DFT results

According to r2SCAN meta-GGA, Mg2ZnF6 [P42/mnm] has a density of 3.80 g/cm³, an energy above competing phases of 1 meV/atom and a cohesive energy of 4.55 eV/atom.

According to r2SCAN meta-GGA, ZrMoRu2P2 [P21/m] has a density of 8.71 g/cm³, an energy above competing phases of -7 meV/atom, a cohesive energy of 6.01 eV/atom and a states at Fermi level of 0.44 per eV per atom.

According to GGA-PBE, Pa3O4N2Br [R-3m, #166] has a density of 9.32 g/cm³, an energy above competing phases of -61 meV/atom and a cohesive energy of 7.33 eV/atom.

According to GGA-PBE, LaPt [P63/mmc] has a density of 10.29 g/cm³, a cohesive energy of 6.00 eV/atom and a states at Fermi level of 0.60 per eV per atom.

According to r²SCAN+rVV10, ZrTaSe4 [P2/m] has a density of 6.88 g/cm³, an energy above competing phases of 38 meV/atom, a cohesive energy of 5.40 eV/atom and a states at Fermi level of 0.35 per eV per atom.

At the r²SCAN+D4 level, HfNF [Pmmn, #59] shows a density of 8.96 g/cm³.

At the r2SCAN meta-GGA level, KP4N7 [Pmn21, #31] shows a density of 3.08 g/cm³, an energy above competing phases of -30 meV/atom and a cohesive energy of 4.64 eV/atom.

According to r²SCAN+rVV10, BaSrAuGa [F-43m] has a density of 6.80 g/cm³, an energy above competing phases of 143 meV/atom, a cohesive energy of 3.25 eV/atom and a states at Fermi level of 0.73 per eV per atom.

According to GGA-PBE, ZnTh2 [I4/mcm, #140] has a density of 10.84 g/cm³, an energy above competing phases of -8 meV/atom, a cohesive energy of 4.71 eV/atom and a states at Fermi level of 1.12 per eV per atom.

According to r²SCAN+rVV10, IrThYb [Cmcm, #63] has a density of 12.36 g/cm³, an energy above competing phases of 40 meV/atom, a cohesive energy of 6.08 eV/atom and a states at Fermi level of 0.85 per eV per atom.

At the r2SCAN meta-GGA level, NaVO3·H2O [P21] shows a density of 2.42 g/cm³ and a cohesive energy of 4.67 eV/atom.

At the GGA-PBE level, CuAl2-type titanium dinitride shows a density of 5.02 g/cm³, an energy above competing phases of 414 meV/atom, a cohesive energy of 6.01 eV/atom and a states at Fermi level of 0.15 per eV per atom.

At the r2SCAN meta-GGA level, Mg2CuO2F [R-3m, #166] shows a density of 3.44 g/cm³ and a cohesive energy of 4.77 eV/atom.

According to r²SCAN+rVV10, hexagonal antiperovskite Ba3SbN [P63/mmc] has a density of 5.59 g/cm³, an energy above competing phases of -148 meV/atom and a cohesive energy of 3.99 eV/atom.

According to r2SCAN meta-GGA, 2H-SiC [P63mc] has a density of 3.22 g/cm³, an energy above competing phases of -295 meV/atom and a cohesive energy of 6.44 eV/atom. Experimentally, SiC (P63mc) has a density of 3.2 g/cm³ (2H wurtzite, single crystal, X-ray density, X-ray diffraction). Experimentally, SiC (phase not stated) has a cohesive energy of 6.15 eV per atom.

At the r²SCAN+rVV10 level, rhombohedral chromium(III) chloride [R-3, #148] shows a density of 2.98 g/cm³, an energy above competing phases of -301 meV/atom and a cohesive energy of 3.51 eV/atom. When CrCl3 (hexagonal) is measured, the density is 2.87 g/cm³ (298 K). When CrCl3 (phase not stated) is measured, the cohesive energy is 3.19 eV per atom (heats of formation).